{"compound": "the aqueous cleavage of the Ge-Ge bond of Ge(OH)F2-GeH3 (a cluster model of germanium) by F⁻", "system": "3 further explicit waters, etchant at 1 mol/L, an alternative to the lowest path found, associative path", "method": "PBE0-D3(BJ)/SMD//B3LYP-D4", "remark": "this method missed its lab check; the vibrations don't confirm a saddle; ωB97M-V's barriers for Ge and SiGe are far above those from measured etch rates", "maximum Gibbs energy rise from the reactants or any minimum to a later transition state at 25 °C [kJ mol⁻¹]": 142.5}
{"compound": "fluorinated β-Ga2O3(010), with 11.6 F per nm²", "system": "ligand transfer F* + Al(C2H5)3 → C2H5* + AlF(C2H5)2, which hands C2H5 to a top Ga atom (originally bonded to 3 F and 2 O), 1.37 nm² cell", "method": "r2SCAN+rVV10", "remark": "not checked against measurements; the surface is metastable, as it has a lower form", "ΔE_min of the bound states found relative to the separated reactants [eV]": -3.48, "energy of the separated products relative to the most strongly bound state found [eV]": 2.27}
{"compound": "Cu", "space_group": "Fm-3m, cubic", "system": "Ta_Cu–F_Cu defect pair, supercell of 108 sites, pair distance 2.01 Å, ideal sites 2.53 Å apart, 4 shared host neighbours", "method": "PBEsol on rescaled r2SCAN geometries", "remark": "the same calculation in r2SCAN missed its lab check on indium's pairs in Cu and Ag; the interaction reaches far, so further shells and periodic images may matter", "pair binding energy (positive when binding is favorable) [eV]": 0.580}
{"compound": "Ta(CH3)3Cl2(ads) → Ta(CH2)(CH3)2Cl2(ads) + H(ads) on Al-terminated Al3Ta(110) at an H precoverage of 17.2 nm⁻²", "system": "periodic surface cell of 1.4 square nanometres", "method": "rev-vdW-DF2", "remark": "the surface itself rearranges; the layer rearranges into a higher form than its reference, and a lower one may exist; the search may have missed a lower arrangement of the layer; may include a further rebuilding of the surface; a lower path may have been missed", "C-H bond length in the transition state (breaking bond) [Å]": 1.63, "imaginary frequency of the transition state (magnitude, rigid slab) [cm⁻¹]": 1217, "q_ads(TS), net Bader charge [e]": -1.04, "ZPE correction to the forward barrier [eV]": -0.13}
{"compound": "amorphous gallium-zinc oxide (2:1 Ga:Zn)", "system": "O atom (neighbours Ga at 1.90 Å (which has 4 O), Ga at 1.91 Å (4 O), Zn at 1.97 Å (4 O), Zn at 2.14 Å (5 O)), defect-free quenched configuration #6, spectral broadening 1 eV, measured ZnO peak used as the energy calibration standard", "method": "r2SCAN with a full core hole", "remark": "such values missed their lab check; a learned potential made the glass", "O K-edge onset energy (σ = 0.25 Mb) [eV]": 533.26, "spectral centroid Ec of the oxygen K-edge absorption in the range 528 to 548 eV [eV]": 538.72, "energy position of peak 1 of 3 in the O K-edge X-ray absorption near-edge structure [eV]": 535.1, "absorption peak position E_peak at the O K edge (peak 2 of 3) [eV]": 538.5, "O K-edge XANES peak position (peak 3 of 3) [eV]": 544.7}
{"compound": "a (101) superlattice of rutile TiO2 and ZrO2", "system": "3 and 1 cation planes in turn, stress-free, space group P21/c, the ideal rutile cell's axes", "method": "PBEsol", "remark": "not checked against measurements; the rutile cell can't hold a distortion that may lower it", "a [Å]": 4.651, "cell parameter along the b axis [Å]": 4.663, "c-axis lattice constant [Å]": 3.021, "Vf.u. [Å^3]": 32.76, "largest absolute difference between a cell angle and 90° [deg]": 0.2}
{"compound": "aminated monoclinic HfO2(001), with 3.8 bridging NH2 and 3.8 bridging OH per nm²", "system": "surface N atom (bonded to 2 H, and to C of the adsorbate; donating an H bond to O; 1.7 Å above the adsorbate-free surface's top heavy atom) beside reacted CoCp(CO)2 (turned into C7H7CoNO2 (with NH2 from the slab, on Hf)), coverage 0.95 per nm²", "method": "r2SCAN on r2SCAN+rVV10 geometries", "remark": "the surface is metastable, as it has a lower form; other products may be lower; less sure, as electrons probably drifted into a level that the hole pulls down", "N Bader charge (core-hole state, incl. hole charge) [e]": -1.33}
{"compound": "amorphous In-Ga-Zn oxide (In:Ga:Zn = 1:2:1)", "system": "Ga atom (bonded to 4 O; 3.56 Å from the defect) at interstitial H (charge -1; as H on metal; nearest metals Ga at 1.7 Å, In at 2.1 Å, Zn at 3.5 Å, Ga at 3.6 Å and Ga at 3.8 Å)", "method": "HSE06 on r2SCAN geometries", "remark": "such values missed their lab check; a learned potential made the glass; usually not the lowest form at this charge; includes a lasting rearrangement of the glass", "⁷¹Ga C_Q [MHz]": 28.2}